Calculated properties

SnPtHf6 in Pm-3, neutral V_Pt, 32-atom cell, from the pure elements by DFT-r2SCAN → energy of formation 5.43 eV
LiTiIrSi in F-43m, neutral Si vacancy, 64-atom cell, from the pure elements by optB88-vdW (remark: doubtful: it includes the strain energy of another functional's geometry) → energy of formation 4.27 eV
Sc3Pt2Zn9 in C2/m, neutral Zn vacancy (8-fold site), 28-atom cell, from the pure elements by DFT-HSE06 (remark: doubtful: it includes the strain energy of another functional's geometry) → energy of formation 0.66 eV
V4Ti3Zr3Si6 in Amm2, neutral Vac_Si (next to 2 Si, 2 Ti, 4 V and 3 Zr), 32-atom cell, from the pure elements by OFR2 (remark: doubtful: it includes the strain energy of another functional's geometry) → energy of formation 3.80 eV
Zn2ZrHf in P4/mmm, neutral V_Hf, 32-atom cell, from the pure elements by SevenNet-0+D3(BJ) (machine-learned potential) → energy of formation 2.21 eV
TiHf3S4Se4 in P-3m1, neutral Ti_i, 36-atom cell, from the pure elements by r2SCAN+D3(BJ) → energy of formation -1.22 eV
Al2LaSi2 in I4/mmm, neutral V_La, 45-atom cell, from the pure elements by WC (remark: doubtful: it includes the strain energy of another functional's geometry) → energy of formation 3.18 eV
Cu5RuTi6 in P4mm, neutral Ti_Ru, 48-atom cell, from the pure elements by DFT-PBEsol → energy of formation 0.80 eV